[HSE12+SOC] ordered Ta₀.₅Nb₀.₅Ge₂ [C2/m]: density of states within about 0.2 eV of the Fermi energy = 0.219 states/eV per atom
[DFT-r2SCAN] MgZrPd [P31m], neutral vacancy on the palladium sublattice (V_Pd) (6-fold site), 27-atom supercell: density of states within about 0.4 eV of the Fermi energy = 0.793 states/eV per atom
[PET-OMAD-S (machine-learned potential)] Pd₃PtCu₂Al₂ [Fmm2]: ΔE_f = -0.64 eV atom⁻¹
[DFT-r2SCAN] CsPbAs [R3m], (010) surface plane, film thickness 15.3 Å: γ_surf = 0.31 J/m^2
[DFT-PBEsol] Ba2ZrTaO6 [Fm-3m]: K_0 = 178 GPa
[DFT-PBEsol] tetragonal zircon BiVO4 [I41/amd], Li substituting for V, 25% Li (remark: doubtful): calculated widest band gap in the vicinity of the Fermi level = 0.835 eV
[DFT-PBEsol] CdSe [Fm-3m], Li substituting for Cd, 1 in 16: density of states within about 0.4 eV of the Fermi energy = 0.409 states/eV per atom
[PBEsol+DMFT] Hf₃Co₂Ga₄ [P6̄]: long-time d-shell moment in the paramagnet (maximum over sites) = 0.144 μB, largest instantaneous d-electron local moment = 1.445 μB